With HISS+SOC, we obtain for trigonal Hf2Ta3VC6 in P-3m1 an electronic density of states near the Fermi level (within about 0.4 eV) of 0.231 states/eV per atom.
Calculations on Sr2PdGa3 in P-6m2 with GGA-PBEsol yield an electronic density of states near the Fermi level (within about 0.4 eV) of 0.594 states/eV per atom, a Voigt–Reuss–Hill shear modulus of 25.04 GPa, an isotropic Young's modulus in the Voigt–Reuss–Hill (VRH) scheme of 64.31 GPa, an elastic stiffness constant C11 of 108.5 GPa, an elastic stiffness constant C12 of 46.18 GPa and an elastic stiffness constant C13 of 34.24 GPa.